* Zr4CuZn in P4/mcc: DFT (r2SCAN) net magnetic moment μ 0.00 Bohr magnetons per atom